DFT results

TASK gives Cd2Zn3S4Se (I-4m2) (on the lattice of Mg2Zn3S4Se) a calculated band gap of 2.9 eV. PET-OMat-S (machine-learned potential) gives tetragonal NiCuYP2 (I-4m2, no. 119) a lowest ω_opt(Γ) (< 0 if imaginary) of 73.82 1/cm. DFT (r2SCAN) gives GaAl2PSb2 (P3m1) (+3.6% biaxial strain in the (0001) plane, other dimensions held) a calculated band gap of 0.0 eV. DFT-PBEsol gives Bi6O8S (R-3) a ΔE_f of -1.1 eV per atom. r2SCAN+SOC gives monoclinic Al3Ru2Ti (Pm, no. 6) a density of states within about 0.2 eV of the Fermi energy of 0.385 states/eV per atom. MACE-MPA-0 (machine-learned potential) gives orthorhombic Ni2LaSbC (Cmcm, no. 63) a ΔE_f of -0.3 eV per atom. DFT (LDA) predicts that orthorhombic Zn3Cd2S2Se3 (Imm2, no. 44) (+1% biaxial strain in the (001) plane) has a strain-induced change in total energy of 0.982 meV/atom and a half-trace of the in-plane stress tensor (compression negative) of 0.689 GPa. optPBE-vdW gives orthorhombic V2HfTaN4 (Pmm2, no. 25) an atomic volume of 10 A^3/atom.